In experiments on Al2O3 (C2/m), the band gap is 7.4 eV (θ).
Q: What does PBEsol give for θ-aluminum(III) oxide?
A: The calculated band gap is 4.5 eV.

Task: estimate the HISS+SOC result for In3Te4 (R-3m).
Answer: calculated band gap 0.0 eV

Task: estimate the LDA result for RuRhP (F-43m).
Answer: calculated band gap 0.0 eV

Task: estimate the r2SCAN+D3(BJ) result for KAlO2 (Pna21) (on the lattice of AgAlO2).
Answer: calculated band gap 5.2 eV